Calculated properties

## Al4As2PSb [#121], +2% uniaxial strain along [100]
DFT-r2SCAN results
energy relative to the unstrained cell: 2.364 meV/atom
uniaxial stress, positive in tension: 1.632 GPa

## C4GePb2Si2Sn [#1], -0.5% uniaxial strain along [001]
DFT-r2SCAN results
energy relative to the unstrained cell: 0.273 meV/atom
uniaxial stress, positive in tension: -1.085 GPa